| Formula | Symmetry | Case | Method | Workfunction [eV] |
|---|---|---|---|---|
| B19 WIr | Pmma | (100) surface, 8.9 Å film | GGA-PBEsol | 5.14 |